First-principles data

When monoclinic MgZn₅SSe₅ (No. 6) is calculated with HISS, the calculated widest gap near the Fermi level is 3.076 eV and the calculated gap between filled and empty levels is 3.076 eV.